Calculated properties

compound  symmetry  system  functional  remark  result
GdTl3Br6  C2, no. 5  (100) surface  r²SCAN+rVV10  -  E_ads of CO (this calculation's functional) -0.206 eV; internal bond length r of CO(ads) 1.125 angstrom
2H-VTe2  P63/mmc  -  r²SCAN+rVV10  -  magnetic moment per atom 0.00 Bohr magnetons per atom
Ga3Fe3Mn2  C2/m, no. 12  -  r2SCAN  -  magnetic moment per atom 1.77 Bohr magnetons per atom
InGaAl2O6  C2/c  -  G₀W₀@r²SCAN  -  computed G₀W₀ quasiparticle band gap 4.60 eV
gold(III) phosphate  C2/c, no. 15  -  derived from HSE06, and from the study of doping limits (r²SCAN, against HSE06's band edges)  -  separation of the n-type and p-type Fermi-level pinning energies 3.86 eV
TaHfN2  P6_3/mmc, no. 194  no spin  r2SCAN  -  computed electronic band gap 0.00 eV
Al26BP27  F-43m, no. 216  -  B3LYP  -  density 2.31 g/cm3; E_compound − E_competing phases 30 meV per atom
V5Al4  I4/mmm  -  r2SCAN  -  ΔHf -0.21 eV per atom
orthorhombic holmium orthochromite  -  -  r²SCAN+U  -  G-modulus 108 GPa; E-modulus 277 GPa
Co16Si15P  Fm-3m, no. 225  -  r2SCAN  -  largest local moment 0.99 Bohr magnetons; Js 0.51 T; magnitude of the spin polarization at the Fermi level 33 %; FM stabilisation energy against the most favourable competing order 64 meV per magnetic atom
Au3Co2Hf3  P-62m, no. 189  -  r2SCAN  -  bulk modulus 161 GPa
GaPt2U  P6_3/mmc, no. 194  -  r2SCAN  -  largest local moment 2.05 Bohr magnetons; Js 0.00 T; magnitude of the spin polarization at the Fermi level 0.00 %; FM stabilisation energy against the most favourable competing order -26 meV per magnetic atom
ScCo3C  Pm-3m  (110) surface  r2SCAN  -  workfunction 3.96 eV
W5Mo4  I4/mmm  -  r2SCAN  -  bulk modulus 299 GPa
Sr4ZrO6  R-3c  -  r2SCAN  -  G-modulus 50 GPa; E-modulus 128 GPa
WSi  P4/nmm, no. 129  compare: mixture  LDA against the same mixture relaxed again  -  formation energy with respect to competing phases (LDA) -3 meV per atom
Nb6Sr7O20N  P-1, no. 2  no spin  r2SCAN  -  computed electronic band gap 0.00 eV
Ti7HfZn8N16  P1, no. 1  -  r²SCANh  -  computed band gap in the presence of spin-orbit coupling 3.45 eV; density 5.41 g/cm3; E_compound − E_competing phases 10 meV per atom
ScCeSi  I4/mmm, no. 139  -  r²SCAN+rVV10  -  Wulff shape elongation 1; flatness of the Wulff polyhedron 1.2; percentage area of the main crystallographic form in the equilibrium habit 32 %; area-weighted mean surface energy from the Wulff construction 1.26 J/m²; formation energy E_f of 5 nm NPs -0.393 eV per atom; sphericity Ψ of the equilibrium particle shape 0.94
MnZnSi2O6  C2/c, no. 15  -  HSE06 (on a learned potential's structures, which DFT didn't relax again where its forces were small, with any size correction from that potential's own relaxations, and in HSE06's lattice)  here with no correction for the supercell's size  HSE06 diffusion barrier for interstitial copper along the most favourable path 0.439 eV
Zn2CdMgSe4  I-42m, no. 121  (110) surface  r²SCAN+rVV10  -  specific surface energy 0.54 J/m²
Zr4SiAs  P4/mcc, no. 124  -  r2SCAN  -  ΔHf -0.93 eV per atom
Si2Te  Cmcm, no. 63  -  r²SCAN+rVV10  -  density 3.93 g/cm3; E_compound − E_competing phases 53 meV per atom; E_coh per atom 4.05 eV per atom; Fermi-level density of states 0.08 per eV per atom
hcp rhenium  P6_3/mmc, no. 194  -  r²SCAN+rVV10  -  ΔHf 0.00 eV per atom
Ru3FeCe2  R-3m, no. 166  (10-11) surface  r²SCAN+rVV10  -  workfunction 3.18 eV
Hf15BiY16O56  R-3m, no. 166  -  r2SCAN  -  atomic volume 13.1 A^3/atom
BiSbTe2S  R3m  -  r²SCAN+D4  -  atomic volume 31.2 A^3/atom
MoCaBa2O6  Fm-3m, no. 225  -  the study of doping limits (r²SCAN, against HSE06's band edges)  -  upper limit of the Fermi level under n-type doping, measured down from the CBM -0.86 eV
chalcopyrite silver aluminum ditelluride  -  -  r2SCAN  -  formation energy E_f of the most favorable swap defect between two different elements 1.32 eV
ScSe2S  Cmcm, no. 63  -  r²SCAN+D4  -  magnetic moment per atom 0.00 Bohr magnetons per atom
Ag4O3  I4_1/amd, no. 141  -  HSE06  -  computed electronic band gap 1.21 eV
Ti4YN6  Cmcm, no. 63  (130) surface  the study of adsorption in HSE06+D4 (starting from r²SCAN's structures)  at this coverage  HSE06-D4 Ead of H -0.64 eV